Simulation summary

According to LDA, Zn4S2SeTe (P3m1) has a calculated HOMO-LUMO energy gap ΔE_HL of 0.099 eV.

According to HSE06, Au_As in NbAs (I41md) (1/18 substitution) has a calculated HOMO-LUMO energy gap ΔE_HL of 0.000 eV.

At the HSE06 level, Sb_S (site 1 of 6) in CdZn7S6Se2 (Cm) (1/12 substitution) shows a calculated HOMO-LUMO energy gap ΔE_HL of 0.000 eV.

According to PBEsol, As_Sb (site 5 of 5) in Ga5AlPSb5 (P1) (1/10 substitution) has a calculated HOMO-LUMO energy gap ΔE_HL of 0.000 eV.